Calculated properties

α-aluminum oxide, lanthanum incorporated on the aluminum sublattice neighboring germanium incorporated on the aluminum sublattice (La$_{\mathrm{Al}}$–Ge$_{\mathrm{Al}}$), in its lowest form at each charge by DD-r2SCAN (remark: not checked against measurements) → relaxation volume ΔV$_{rel}$ of the +2 charge state, Fermi energy at the valence band edge 20.3 Å3, relaxation volume in charge state +2 with the Fermi level at the conduction band minimum 36.4 Å3
cubic osmium monosilicide (OsSi) in Pm$\bar{3}$m, cubic, freestanding 0.44-nm-thick (100)-oriented thin film, 3 atomic layers, both faces Si-terminated, 300 K, current along [011] by PBEsol + non-self-consistent spin-orbit coupling on rescaled r2SCAN geometries (remark: not checked against measurements) → ballistic conductance per unit width for a Fermi level shift of -0.2 eV 5.67 G₀/nm, ballistic conductance per unit width for a Fermi level shift of -0.1 eV 4.37 G₀/nm, ballistic conductance per unit width for a Fermi level shift of +0.1 eV 4.93 G₀/nm, ballistic conductance per unit width for a Fermi level shift of +0.2 eV 4.82 G₀/nm
non-crystalline Ga-Zn oxide of metal composition Ga:Zn = 1:1, O atom (bonded to 1 Ga and 2 Zn; 2.91 Å from the defect) at an O vacancy holding one H (charge +1; as H on metal; the missing O was bonded to 1 Ga and 3 Zn; nearest metals Ga at 1.9 Å, Zn at 2.1 Å, Zn at 2.7 Å, Ga at 2.8 Å and Zn at 3.1 Å) by HSE06 on r2SCAN geometries (remark: such values missed their lab check; a learned potential made the glass) → ¹⁷O C_Q 4.01 MHz
the gas-phase ligand exchange GaF3 + BBr3 → GaBrF2 + BBr2F by ωB97X-D3(BJ) → distance between the newly bonded Ga and Br atoms in the first product 2.23 angstrom, Mayer bond order of the new Ga-Br bond in the first product 1.21, charge on Ga in the first product from Hirshfeld population analysis 0.68 e, interatomic distance R(B-F) of the newly created bond in the second product 1.31 angstrom, MBO(B–F) for the new bond in the second product 1.29, Hirshfeld charge on B in the second product 0.20 e
NbN in P-6m2, Ni migration by the interstitial mechanism by DFT (r2SCAN) → net Bader charge of the Ni atom in the transition state -0.09 e, magnetic moment of Ni at the transition state 0 μB, relaxation volume at the saddle point 17.2 Å3, shortest Ni-N interatomic distance at the saddle point 1.64 angstrom, shortest Ni-Nb interatomic distance at the saddle point 2.09 angstrom
Sc/W co-substituted Hf$_{0.5}$Zr$_{0.5}$O$_{2}$ (monoclinic, P21/c) with cation fractions of 12.5% and 6.25%, respectively, stress-free, one quasi-random Hf13Zr13Sc4W2O64 cell by DFT (PBEsol) (remark: not checked against measurements) → mean high-frequency relative permittivity 5.29
bare Ir(111) surface, surface Ir atom (bonded to 9 Ir, and to C and Ru of the adsorbate; 0.2 Å above the adsorbate-free surface's top heavy atom) beside intact adsorbed RuCp2, coverage 0.98 per nm² by RPBE ΔSCF on r2SCAN+rVV10 geometries (remark: its lab check passed, but had no case like this; partly dissociated, with a bond stretched by over 18%; at best metastable, as a reacted form is lower) → BE(Ir 4f7/2) relative to the Fermi edge with single-line experimental calibration 60.43 eV, Ir 4f7/2 BE shift from the substrate signal -0.38 eV
the reactant complex of the gas-phase ligand exchange TiH2I2 + BH3 → TiH3I + BH2I, singlet by ωB97M-V//ωB97X-D3(BJ) (remark: not checked against measurements) → enthalpy relative to the separated reactants at 298 K -219.3 kJ/mol
the reaction MoO2Br2* → MoO2Br* + Br* on Mo(321) precovered with 16.2 B per nm², 1.11 nm² cell by harmonic transition-state theory on rev-vdW-DF2 (remark: this method missed its lab check on clean surfaces' barriers; the search may have missed a lower arrangement of the layer; may be too fast, as any rise to the separated fragments isn't counted) → log10 of the reaction probability per incident gas molecule at 300 °C 0.0
diamond cubic Si in Fd-3m, interstitial F next to interstitial O, net spin 0 μB at charge +1 and 1 μB at charge 0 by DFT (r2SCAN) (remark: one charge is never the lowest (negative U); from an extrapolated curve; such barriers missed their lab check, and real ones can be far lower) → ΔE$_{b}$ for electron capture, q = +1 (classical, from potential energy curves along the configuration coordinate) 0.07 eV
gaseous AlF2(NH2), name: amidodifluoroaluminium by binary-encounter-Bethe (BEB) theory on G0W0 levels//ωB97X-D3(BJ) (remark: not checked against measurements) → total electron impact ionisation cross-section at 100 eV 7.22 Å², total electron impact ionisation cross-section at 200 eV 6.24 Å², total electron impact ionisation cross-section at 500 eV 3.93 Å², total electron impact ionisation cross-section at 1000 eV 2.45 Å²
wurtzite ZnO in P63mc, Li on Zn's site next to Na on Zn's site, charge -1, spin 1/2, about C1 symmetry, nucleus: Zn with 4 O at 1.94 to 2.01 Å, 2.01 Å from the atom with the most spin by DD-PBE0 on HSE06 geometries (remark: the isotropic part lacks core polarization) → a$_{iso}$(⁶⁷Zn) -17.7 MHz, ⁶⁷Zn anisotropic hyperfine constant b (A∥ = a + 2b) 2.11 MHz
gas-phase protolysis Ni(tmeda)Cl2 + HN(CH3)2 → Ni(N(CH3)2)(tmeda)Cl + HCl, tmeda: tetramethylethylenediamine by ωB97X-D3(BJ) → molar reaction entropy Δ$_{r}$S at T = 298 K and p = 1 bar -22.6 J/(mol K), zero-point energy correction to the reaction enthalpy -16.7 kJ/mol
the reaction NiCl2* → NiCl* + Cl* on Ni-terminated δ-Ni2Si(100) (axes b < a < c) precovered with 13.4 Si per nm², 1.05 nm² cell by harmonic transition-state theory on rev-vdW-DF2 (remark: this method missed its lab check on clean surfaces' barriers; the saddle is mainly another motion than the bond's breaking) → log10 of the reaction probability per incident gas molecule at 300 °C 0.0
non-crystalline In-Zn oxide of metal composition In:Zn = 5:1, O atom (bonded to 2 In and 1 Zn; 1.77 Å from the defect) at interstitial H (charge +1; as a hydroxyl; nearest metals Zn at 2.3 Å, In at 2.4 Å, In at 2.4 Å, In at 2.6 Å and In at 3.7 Å) by LAK on r2SCAN geometries (remark: such values missed their lab check; a learned potential made the glass) → ¹⁷O C_Q 3.77 MHz
TiN(111) with a complete NH monolayer at the would-be N positions, C atom (in C5H5Mg; bonded to H, 2 C and Mg; one of 5 alike) of the adsorbed product of the step N-H* + MgCp2 → N-Mg(C5H5)* + CpH, coverage 1.08 per nm² by r2SCAN+rVV10 (remark: an idealized termination; the product may have lower forms) → d_C-H 1.08 angstrom, bond distance R(C–C) 1.42 angstrom, d_C-Mg 2.41 angstrom, perpendicular height above the outermost heavy atom of the adsorbate-free substrate 3.3 angstrom
cyclo[CH(SiH$_{3}$)CHCHCHCH] adsorbed on Si-terminated ZrSi$_{2}$(021) (axes c < a < b) by r2SCAN+rVV10//rev-vdW-DF2 (remark: the same calculation in rev-vdW-DF2 missed its lab check on binding energies) → Gibbs free energy change on adsorption (harmonic) at 200 °C and 10 Pa -0.17 eV, Gibbs free energy change on adsorption (harmonic) at 300 °C and 10 Pa 0.11 eV, Gibbs free energy change on adsorption (harmonic) at 400 °C and 10 Pa 0.39 eV
single Ir interstitial in silicon-rich amorphous SiN:H with 13% H content, charge 0, mean over cells by r2SCAN+rVV10 on r2SCAN geometries (remark: not checked against measurements; the glass is a bond-switching model; a lower path may be missing) → energy barrier to migrate 10 Å from the most stable site 4.22 eV
pristine Ru(0001), band of the bend of CH bonded to two C and Ru (the 3rd highest in wavenumber of 7 such; 2 modes per cell) at the reacting site after the step RuCp2 → Ru(C5H5)* + C5H5*, 1.0 nm² cell by r2SCAN+rVV10 (remark: such values missed their lab check in r2SCAN+rVV10; the product may have lower forms) → ω$_{harm}$ (intensity-weighted mean) 1257 cm-1, harmonic band position after H → D exchange 984 cm-1
the gas-phase silylation Co(acac)2 + Si2H6 → Co(SiH3)(acac) + SiH3OC(CH3)(CHC(CH3)(O)), acac: acetylacetonate by PW6B95-D3(BJ)//ωB97X-D3(BJ) (remark: not checked against measurements; the saddle lies below the separated products) → enthalpy change from separated reactants to the quartet-path TS at 298 K 105.2 kJ/mol
solution-phase reaction S(O)$_{2}$(OH)(OOH) + GeH(OH)$_{2}$(GeH$_{3}$) → H$_{2}$SO$_{4}$ + GeH(OH)$_{2}$(OGeH$_{3}$) (solvent: water), undissociated molecules at 1 mol/L in pure water, no explicit solvent by r2SCAN-D4/SMD//B3LYP-D4 (remark: checked against only a few measurements) → Gibbs free energy of reaction at 25 °C -382.0 kJ/mol
interstitial Ir in amorphous ZnSnO$_{3}$, mean over cells' lowest sites by DD-PBE0 on r2SCAN geometries (remark: not checked against measurements; a learned potential made the glass; charge or spin leaves the guest in some cells; an electronic state is unsure; a charge between them is left out, as it didn't stay on the guest) → (3+/1-) charge transition level above the VBM 2.70 eV
unterminated a-InGaZnO$_{4}$ slab, etch step NF3(g) → F (on 2 Zn) + NF2 (on 1 O) (NF3 breaking its N-F bond), 1.16 nm² cell by HSE06-D3(BJ)//r2SCAN+rVV10 (remark: not checked against measurements; one patch of a glass that a learned potential made) → E$_{ads}$ of the reactant (negative if bound) -0.37 eV, E$_{rxn}$ (product minus isolated reactants) -1.92 eV
transition state of the gas-phase protolysis Ru(MeCp)2 + N2H4 → Ru(NH2NH)(MeCp) + MeCpH, singlet path; MeCpH: 1-methylcyclopentadiene by ωB97X-D3(BJ) → forming H–C bond length 1.41 angstrom, Mayer bond order of the developing hydrogen–carbon bond 0.53